Crystal & Space group & Case & Theory & Remark & Result \\
\hline
amorphous In-Ga-Zn oxide (In:Ga:Zn = 1:2:1) & - & O atom (bonded to 1 In and 2 Ga; 2.42 Å from the defect) at interstitial H (charge -1; as H on metal; nearest metals Zn at 1.6 Å, In at 2.2 Å, Ga at 2.2 Å, Ga at 3.3 Å and Zn at 3.6 Å) & LAK on r2SCAN geometries & such values missed their lab check; a learned potential made the glass; usually not the lowest form at this charge; includes a lasting rearrangement of the glass & ¹⁷O QCC (C_Q) 4.13 MHz \\
Si & - & Zn_{Si}-Cu_{i} complex, charge 0, spin 1/2, about Cs symmetry, nucleus: Si with 4 Si at 2.35 to 2.36 Å, 3.81 Å from the atom with the most spin, mean of 2 alike & hybrid DFT (HSE06) & - & N↑ − N↓ in the atom's Voronoi cell 0.016 electrons; s contribution to the site's PAW-sphere spin magnetisation 0.001 electrons; PAW-sphere p spin population of the atom 0.007 electrons \\
Ca-Hf co-doped wurtzite AlN with 16.7% Ca and 16.7% Hf on the cation sites & - & (0001) film, +3% biaxial strain, one Al32Ca8Hf8N48 SQS & DFT (r2SCAN) & the same calculation in HSE06 missed its lab check & calculated band gap Eg (counting any defect levels) 2.08 eV \\
Rh(111) with a terrace Cl density of 6.0 per nm² & - & etch step *RhCl + *Cl → RhCl2(g) (the Rh is an adatom, and takes Cl from the terrace), simulation cell with a 0.99 nm² cross-section parallel to the surface & RPBE//r2SCAN+rVV10 & not checked against measurements; another form of the site takes a further ligand with no barrier; its electronic state is in doubt; other bonds change too; r2SCAN+rVV10's magnetism here may be an artefact & E_rxn to the adsorbed product state -0.02 eV \\
amorphous In-Ga-Zn oxide (In:Ga:Zn = 3:1:1) & - & In atom (bonded to 6 O; to 5 O without the defect; 2.98 Å from the defect) at interstitial H (charge -1; as a hydroxyl; nearest metals Zn at 2.5 Å, Ga at 2.5 Å, Zn at 2.5 Å, In at 2.6 Å and In at 2.8 Å) & LAK on r2SCAN geometries & such values missed their lab check, which had only other elements; a learned potential made the glass; it may ionize in a larger cell; metals trap two of the electrons, and in HSE06 such forms are almost never as stable as charge +1; includes a lasting rearrangement of the glass & quadrupole coupling constant C_Q of ¹¹⁵In -251 MHz \\
bixbyite In2O3 & No. 206 & Ag_{i} center & DD-RSH-CAM & a lower state may be missing; less sure for a partly filled d or f shell; the carriers may be the host's own; a charge may not be stable; the host's gap may be too wide; this method missed its lab check & transition level ε(+3/+2) measured from the VBM 0.90 eV; transition level ε(+3/+2) measured down from the CBM 2.78 eV \\
amorphous-phase InGaZnO4 & - & Zn atom (bonded to 5 O; 3.88 Å from the defect) at an O vacancy holding one H (charge -1; as H on metal; the missing O was bonded to 1 In, 1 Ga and 2 Zn; nearest metals Ga at 1.7 Å, Zn at 2.0 Å, Zn at 2.4 Å, In at 3.1 Å and Ga at 3.2 Å) & HSE06 on r2SCAN geometries & such values missed their lab check; a learned potential made the glass; it may ionize in a larger cell; metals trap two of the electrons, and in HSE06 such forms are almost never as stable as charge +1 & C_Q (e²qQ/h) of ⁶⁷Zn 8.5 MHz \\
gas-phase ion-pair formation e⁻ + Si(NH2)(NMe2) → Si(NMe2)⁺ + NH2⁻ + e⁻ & - & - & r2SCAN-D4//ωB97X-D3(BJ) & not checked against measurements & thermochemical threshold at 0 K 10.02 eV \\
hydrogen abstraction from H2O* by acac*, yielding OH* and Hacac*, on Mo(110) & - & Hacac: acetylacetone (enol), acac: acetylacetonate & harmonic transition-state theory on rev-vdW-DF2 & this method missed its lab check on barriers & 200 °C forward rate constant per site at unit coverages, log10(k/s⁻¹) 10.2; 300 °C forward rate constant per site at unit coverages, log10(k/s⁻¹) 10.3; 400 °C forward rate constant per site at unit coverages, log10(k/s⁻¹) 10.4; log10 of the site-normalized backward rate constant in s⁻¹ at unit coverages, 300 °C 10.3 \\
the gas-phase reaction Hf(MeCp)2(CH3)2 + HOSiH2OSiH2OH → Hf(OSiH2OSiH2OH)(MeCp)(CH3)2 + MeCpH & - & path: direct proton transfer from the second OH; second reactant: a molecular model of a pair of neighbouring silanols; surface modeled: silica; MeCpH: 1-methylcyclopentadiene & transition-state theory with Eckart tunneling on ωB97M-V//ωB97X-D3(BJ) & not checked against measurements; part of the path wasn't followed, so the barrier may be higher & base-10 logarithm of the high-pressure-limit probability of reaction per collision at 100 °C -18.3; base-10 logarithm of the high-pressure-limit probability of reaction per collision at 200 °C -16.2; base-10 logarithm of the high-pressure-limit probability of reaction per collision at 300 °C -14.8; base-10 logarithm of the high-pressure-limit probability of reaction per collision at 400 °C -13.8 \\
NbAs & No. 109 & freestanding nanowire (growth direction [110], diameter 0.8 nm), Nb7As7 per period, 14 atoms in total & DFT (r2SCAN) & - & fraction of bulk bonds broken in the ideal cut (bond cutoff 3.16 Å) 29 %; share of atoms with fewer nearest neighbours than in the bulk (ideal cut) 86 % \\
hydroxylated monoclinic ZrO2(-111), with 4.5 bridging OH per nm² & - & reaction O-H* + Hf(NO3)4 → O-Hf(NO3)3* + HNO3, 1.33 nm² cell, gas at 10 Pa & transition-state theory on ωB97M-V//r2SCAN+rVV10 & r2SCAN+rVV10 missed its lab check on sticking probabilities; a higher saddle may lie on the way; a lower path may exist; the saddle may be that of another motion & log kb (base 10, backward reaction, s⁻¹) at 250 °C 12.4; decadic logarithm of the reaction probability per incident molecule at 250 °C 0.0 \\
AlRu & No. 221 & Ni_Ru at the (112) APB, displacement vector 1/2[11-1], after lateral displacement from the ideal structure & PBEsol on r2SCAN geometries & not checked against measurements & E_seg at the site nearest the fault plane, negative for binding 0.234 eV; segregation energy at the lowest-energy site near the fault (negative = bound) 0.247 eV \\
gaseous Fe(NO) & - & name: nitrosyliron & B2GP-PLYP-D3(BJ)//ωB97X-D3(BJ) & not checked against measurements; a ground state's spin is unsure & vertical ionisation energy (VIE) 7.38 eV; adiabatic IE 7.27 eV; VEA 1.24 eV; adiabatic electron affinity EA_ad 1.32 eV \\
NH2/NH-terminated amorphous Si3N4 (4.3 NH2/nm², 4.3 NH/nm²) & - & reaction [C5H7O2]* + Hf(OtBu)4 → OtBu* + [C5H7O2]Hf(OtBu)3 (Hf(OtBu)4 = tetrakis(tert-butoxo)hafnium) at a full inhibitor layer of acetylacetone (enol) (bound by Hacac + NH2* → C5H7O2* + NH3; 3.4 per nm²), 1.16 nm² slab cell, gas phase at 10 Pa & transition-state theory on HSE06-D3(BJ)//r2SCAN+rVV10 & not checked against measurements; crowded by its periodic images; from a constrained structure, not a true saddle; its edge-sharing tetrahedra may be unusually reactive; one patch of a glass that a learned potential made; the final products' energy is unknown; the slab has a lower form; with estimated vibrations & log10 of the net rate per site in s⁻¹ at 150 °C, for this reaction in the absence of competing ones -85.2; log10 of the net rate per site in s⁻¹ at 250 °C, for this reaction in the absence of competing ones -70.3; log10 of the net rate per site in s⁻¹ at 350 °C, for this reaction in the absence of competing ones -60.1 \\
GaAs & - & Ga_{As} center, charge -1, spin 1/2, about C3v symmetry, nucleus: As with 4 Ga at 2.45 to 2.46 Å, 4.1 Å from the atom with the most spin, mean of 3 alike & DD-PBE0 on HSE06 geometries & - & eQV_zz/h at the ⁷⁵As nucleus 15.6 MHz; N↑ − N↓ in the atom's Voronoi cell 0.044 electrons \\